Computed values

1. NiFe(11-20) surface [P-6m2], 6.2 Å film: DFT (r2SCAN) net moment 1.86 μB per atom
2. FeRh<sub>2</sub>Sb [I4/mmm]: revPBE net moment 0.85 μB per atom [lab value: FeRh2Sb (phase not stated): saturation moment per atom = 0.7 μB (77 K, in 7 kOe)]
3. TiAu<sub>2</sub> [I4/mmm]: WC net moment 0.10 μB per atom
4. Fe<sub>2</sub>CoNi(100) surface [I-4m2], 3.5 Å film: DFT (PBEsol) net moment 2.09 μB per atom
5. TiAlO3 [R-3]: DFT (PBE) net moment 0.20 μB per atom
6. rutile VO<sub>2</sub>(100) surface, 11.3 Å film: DFT-LDA net moment 0.22 μB per atom
7. FePt<sub>2</sub>Hg(110) surface [P4/mmm], 4.1 Å film: DFT (r2SCAN) net moment 1.03 μB per atom
8. rutile CrO2 [P42/mnm], (001) surface, 7.2 Å film: DFT (PBEsol) net moment 0.67 μB per atom
9. TiRuO<sub>4</sub>(010) surface [Cmmm], 6.7 Å film: DFT (PBE) net moment 0.30 μB per atom
10. FeRh, thin (110)-oriented layer, about 10 Å thick, with Al for the outermost Fe: DFT (PBE) net moment 1.28 μB per atom
11. Co<sub>2</sub>AgCu(010) surface [Cm], 7.7 Å film: DFT (PBEsol) net moment 0.84 μB per atom
12. Rb<sub>2</sub>KCrF<sub>6</sub>(110) surface [Fm-3m], 12.7 Å film: PW91 net moment 0.30 μB per atom
13. L12-ordered Fe<sub>3</sub>Pt(111) surface, 4.2 Å film: DFT (PBEsol) net moment 2.23 μB per atom
14. Co(110) surface [Fm-3m], 6.1 Å film: DFT (PBEsol) net moment 1.75 μB per atom
15. Zr, (111) film, about 10 Å thick, with Ti for the outermost Zr: PW91 net moment 0.57 μB per atom
16. HfVTe<sub>4</sub> [P2/m], ultrathin sheet, 2 layers: vdW-DF-cx net moment 0.23 μB per atom
17. SrCo2As2 [I4/mmm], (101) surface, 11.3 Å film: AM05 net moment 0.00 μB per atom
18. CoF<sub>3</sub>(10-10) surface [R-3c], 4.4 Å film: DFT (PBE) (remark: not the ground state; doubtful) net moment 1.00 μB per atom
19. TiVO4 [Cm]: r2SCAN+rVV10 net moment 0.17 μB per atom
20. FePt, thin (110)-oriented layer, about 8 Å thick, with Mo for the outermost Fe: DFT (PBEsol) (remark: doubtful) net moment 0.46 μB per atom
21. L10 CoPt [P4/mmm], (110) surface, 7.6 Å film: rVV10 net moment 1.16 μB per atom
22. MnFeTe<sub>2</sub>(10-10) surface [P-3m1], 3.6 Å film: DFT-LDA net moment 1.58 μB per atom
23. tetragonal FeTe: rev-vdW-DF2 net moment 0.99 μB per atom
24. MnP [Pnma]: DFT (r2SCAN) net moment 0.77 μB per atom [lab value: saturation moment per atom = 0.65 μB (saturation moment per Mn atom)]
25. ordered DyTa<sub>0.5</sub>Nb<sub>0.5</sub>O<sub>4</sub> [P2]: DFT (PBEsol) net moment 0.83 μB per atom
26. CoGe [Pm-3m]: DFT (PBEsol) net moment 0.35 μB per atom
27. NaFeF<sub>3</sub> [Cmcm]: DFT (PBE) net moment 0.80 μB per atom
28. Fe3NiB4 [Pm]: DFT (PBEsol) net moment 0.28 μB per atom
29. WCo [P-6m2], (11-20) surface, 5.4 Å film: DFT (PBEsol) net moment 0.27 μB per atom
30. CrF<sub>3</sub>(10-10) surface [R-3c], 5.7 Å film: DFT (PBEsol) net moment 0.75 μB per atom
31. B27 FeB: DFT (PBE) net moment 0.59 μB per atom [lab value: saturation moment per atom = 0.56 μB (FeB type, bulk magnetic measurements)]
32. CoCu3 [Pm-3m], (111) surface, 6.1 Å film: PW91 net moment 0.32 μB per atom